DFT results

Compound, Space group, Method, Result
U5Mo10B24, Pmmn, r2SCAN, mean Bader basin volume V_Bader of U 17.1 Å3; mean Bader basin volume V_Bader of Mo 12.7 Å3; mean Bader basin volume V_Bader of B 8.2 Å3
Co2TaTe3, P21/m, r2SCAN+rVV10, mean atomic volume 22.9 Å³/atom
TaBe₁₂, "I4/mmm, No. 139", r2SCAN, number of interstitial electrons per formula unit 11.79
Ce₅Mn₂B₆, "R3̄m, No. 166", r2SCAN, net spin moment 0.00 μ_B/atom